Computed values

Crystal  Case  Functional  Remark  Result
vacuum-separated ZrO₂ (001) slab containing 2 cation planes and constructed from the non-centrosymmetric orthorhombic structure (space group Pca2_1)  polar axis c, with 2 H2O taken up on each face per 27 Å² cell, faces named by its polarization as cut  PBEsol on r2SCAN+rVV10 geometries  not checked against measurements; the film left that phase as it relaxed, and what it became depends on the search  slab energy in excess of the bulk crystal and free H₂O at 0 K, divided by the total area of both surfaces -0.249 J/m2; ΔE vs. bulk m-phase (P21/c) and free H₂O at 0 K -155.3 meV per cation
2-cation-layer brookite TiO₂(010) slab in vacuum  indexed on a 9.2 × 5.4 × 5.1 Å cell, bare  r2SCAN+rVV10  not checked against measurements; the film left that phase as it relaxed, and what it became depends on the search  surface excess energy per unit area relative to the parent crystal, averaged over both sides 1.110 J/m2; magnitude of the vacuum potential step across the slab 0.00 eV
vacuum-separated Hf₀.₅Zr₀.₅O₂ (101) slab containing 6 cation planes and constructed from the non-centrosymmetric orthorhombic structure (space group Pca2_1)  polar axis c, Hf and Zr in alternate planes, bare  PBEsol on r2SCAN+rVV10 geometries  not checked against measurements; includes the effect of the field from its faces' net charge  surface excess energy per unit area relative to the parent crystal, averaged over both sides 1.797 J/m2; excess energy over the monoclinic bulk crystal (space group P21/c) 743.1 meV per cation
a free-standing (001) film of 6 cation layers cut from polar orthorhombic (Pca21) HfO2  polar axis c, at -3% biaxial strain, bare, faces named by its polarization as cut  one-shot HSE06 on r2SCAN+rVV10 orbitals and geometries  not checked against measurements; the film left that phase as it relaxed, and what it became depends on the search  slab excess energy over the equally strained bulk, divided by the combined area of both faces 1.426 J/m2; total energy referenced to the zero-strain bulk monoclinic phase (space group P21/c) 541.4 meV per cation
free-standing α-PbO₂-type (Pbcn) GeO₂(001) slab with 2 cation layers  indexed on a 4.3 × 5.3 × 4.8 Å cell, bare  r2SCAN on r2SCAN+rVV10 geometries  not checked against measurements; the film left that phase as it relaxed, and what it became depends on the search  surface excess energy per unit area relative to the parent crystal, averaged over both sides 1.021 J/m2; excess energy over the rutile-type (P42/mnm) bulk crystal 839.0 meV per cation; magnitude of the vacuum potential step across the slab 0.00 eV
free-standing wz-AlN(0001) (bulk space group P6_3mc, thickness of 2 cation layers)  bare, faces named by its polarization as cut  r2SCAN+rVV10  not checked against measurements; the film left that phase as it relaxed, and what it became depends on the search  surface excess energy per unit area relative to the parent crystal, averaged over both sides 1.604 J/m2; energy referenced to the bulk hexagonal wurtzite (P63mc) crystal 834.3 meV per cation; electron potential energy in vacuum outside the positive polar surface minus that outside the negative one 0.00 eV